Simulation summary

At the PBE0-D3(BJ) level, the gas-phase reaction Al(N(CH3)2)2I → Al(N(CH3)2)(CH3N)I + CH3 (remark: not checked against measurements) shows a Δ_rH(298 K) of 352.9 kJ/mol and a reaction entropy at 298 K and 1 bar of 192 J/(mol K).

At the LDA level, wurtzite AlN doped with 8.33% Sc on the cation sites ((0001) monodomain film, in-plane biaxial strain +3%, a single quasi-random Al44Sc4N48 configuration) (remark: not checked against measurements) shows a d33,f along the film normal of 12.30 pm/V.

At the GGA-PBEsol level, the band of the Ta-O stretch of OH bonded to Ta (mixed with the bend of OH bonded to Ta; the lower in wavenumber of 2 such; one mode per cell) on amorphous Ta2O5 with 4.7 OH/nm² (slab model with a cell area of 1.3 nm²) (remark: one small patch, and a learned potential made the glass) shows a mean internuclear distance r of the bonds taking part in the stretch of 1.993 Å.

At the LAK on r²SCAN geometries level, a Zn atom (with a share of the trapped electrons; neighbours O at 1.93, 1.97 and 2.10 Å; nearest metal Zn at 2.44 Å; 2.42 Å from the defect) at interstitial H (charge -1; as a hydroxyl; nearest metals Ga at 2.4 Å, Zn at 2.4 Å, Zn at 2.7 Å, Zn at 3.1 Å and Zn at 3.2 Å) in amorphous Ga-Zn oxide (Ga:Zn = 1:1) (remark: such values missed their lab check; a learned potential made the glass; metals trap two of the electrons, and in HSE06 such forms are almost never as stable as charge +1; includes a lasting rearrangement of the glass) shows a ⁶⁷Zn NQCC (C_Q) of 14.3 MHz and an EFG asymmetry parameter η of 0.34.

At the rev-vdW-DF2 level, the reaction CH2CCHC* → CHCCHC* + H* on Ru(10-15) (remark: not checked against measurements) shows a ΔE_rxn (species adsorbed separately) of 0.00 eV.

At the r²SCAN ΔSCF on r²SCAN+rVV10 geometries level, an O atom (in C5O5W; bonded to C, and to 2 W of the surface) of the adsorbed product of the step W(CO)6 → W(CO)5* + CO* on uncovered (110) face of tungsten (at a coverage of 0.88/nm²) (remark: its lab check passed, but had no case like this; the product may have lower forms) shows an E_B(O 1s) (E_F = 0, calibrated to one experimental line) of 531.34 eV.

According to RPBE ΔSCF on r²SCAN+rVV10 geometries, a surface Ni atom (bonded to 5 Si, and to Al of the adsorbate; 0.1 Å below the adsorbate-free surface's top heavy atom) beside intact adsorbed AlEt3 on clean (010) face of orthorhombic NiSi (Pnma, shortest axis b) (at a coverage of 0.89/nm²) (remark: its lab check passed, but had no case like this; the thin slab distorts; the surface is metastable, as it has a lower form; its calibration, in a metal, may not carry over; at best metastable, as a reacted form is lower) has an E_B(Ni 2p3/2) (E_F = 0, calibrated to one experimental line) of 853.14 eV.

According to HSE06-D3//r²SCAN+rVV10, atomic O adsorbed on 4H-SiC(0001), with one H on each top Si atom (coverage 1.02 per nm², reacted: OH (with H from the surface, on Si)) (remark: not checked against measurements; other products may be lower) has a reactive adsorption energy relative to the gas-phase molecule (negative = exothermic) of -6.15 eV.

According to RPBE//rev-vdW-DF2, the ligand-loss step Al(N(CH3)2)Cl_ads → AlCl_ads + N(CH3)2_ads on the Al/Co-terminated CoAl(110) slab (remark: this method puts whole depositions too far uphill) has a ΔE_rxn (species adsorbed separately) of 0.33 eV.

At the ωB97M-V//ωB97X-D3(BJ) level, the gas-phase ion-pair formation e⁻ + IrCp(C4H6) → IrCp⁻ + 1,3-C4H6⁺ + e⁻ (ligand: butadiene) (remark: not checked against measurements) shows a reaction threshold energy from thermochemistry at 0 K of 12.32 eV.

At the PBEsol on r²SCAN+rVV10 geometries level, a short-circuited thin-film capacitor of (001)-oriented P4mm BaTiO3 contacted by the SrO planes of two SrRuO3(001) electrodes (monodomain ferroelectric of 25 cation planes with TiO2 terminations, cubic-perovskite-type SrRuO3 epitaxially strained to it, atomically sharp interfaces) (remark: the same calculation in HSE06 missed its lab check; a band edge is near the Fermi level in r2SCAN+rVV10, so carriers may spill into the film) shows an electron injection barrier at the electrode from which the polarization points away of 0.88 eV, a conduction-band offset from the electrode Fermi level (P toward the interface) of 0.06 eV, a hole barrier height for polarization directed away from the interface of 0.93 eV and a φ_Bp at the interface where P points from the film into the electrode of 1.75 eV.

According to PBE0-D3(BJ), the gas-phase reaction La(dmae)3 → La(dmae)2 + dmae (dmae: 2-dimethylaminoethoxo) has a La-O internuclear distance to the outgoing ligand in the undissociated reactant of 2.248 Å, a La-N internuclear distance to the outgoing ligand in the undissociated reactant of 2.829 Å, a total WMBO to the leaving ligand of 0.98, a total Bader charge of the departing ligand in the reactant complex of -0.73 e and a vertical electronic dissociation energy (unrelaxed fragments) of 537 kJ/mol.

According to rev-vdW-DF2//r²SCAN+rVV10, the reaction H* + H* → H2(g) (recombinative desorption) at the two atoms of one dimer (Si-H and Si-H) on otherwise clean Si(001)-2×1, strained by +3.0% in its plane (2.51 nm² cell) (remark: r2SCAN+rVV10 missed its lab check on barriers) has a barrier height of 2.33 eV and an activation energy of the reverse reaction starting from the adsorbed products of 0.49 eV.

According to RPBE ΔSCF on r²SCAN+rVV10 geometries, a C atom (in C10H10Co2O4; bonded to C and 2 Co, and to 3 Rh of the surface) of reacted dicobalt hexacarbonyl tert-butylacetylene (split into C10H10Co2O4 (on Rh) and 2 × CO (on Rh)) on uncovered (111) face of rhodium (at a coverage of 1.01/nm²) (remark: its lab check passed, but had no case like this; other products may be lower) has an E_B(C 1s) (E_F = 0, calibrated to one experimental line) of 284.08 eV.

According to LAK on r²SCAN geometries, an O atom (neighbours Ga at 1.83 Å (which has 3 O), Zn at 1.93 Å (4 O), Zn at 1.96 Å (4 O); 2.92 Å from the defect) at an O vacancy (charge +1; the missing O was bonded to 1 Ga and 3 Zn; nearest metals Ga at 2.0 Å, Zn at 2.2 Å, Zn at 2.3 Å, Zn at 2.7 Å and Zn at 3.3 Å) in amorphous Ga-Zn oxide (Ga:Zn = 1:2) (remark: not checked against measurements; a learned potential made the glass; this form is never the stable one in HSE06) has a one-third of the trace of the ¹⁷O hyperfine tensor of -64.5 MHz, an oxygen-17 principal hyperfine parameter A of smallest magnitude of -49.3 MHz, a principal value of A(¹⁷O) with the second-largest magnitude of -49.7 MHz and an oxygen-17 principal hyperfine parameter A of largest magnitude of -94.4 MHz.

At the ωB97X-D3(BJ) level, the gas-phase silylation Mo((CH3)3CN)2(N(CH3)2)2 + Si2H6 → Mo((CH3)3CN)2(N(CH3)2)(SiH3) + SiH3N(CH3)2 shows a length of the first reactant's molybdenum–nitrogen bond undergoing reaction of 1.96 Å, a BO_Mayer(Mo–N) of the reacting bond in reactant 1 of 0.81, a q_Hirshfeld(Mo) in the first reactant of 0.76 e, a r_Si–Si (reacting bond, reactant 2) of 2.33 Å, an order of the reacting silicon-silicon bond in the second reactant from Mayer analysis of 0.95 and a Hirshfeld charge of the reacting Si atom in the second reactant of 0.2 e.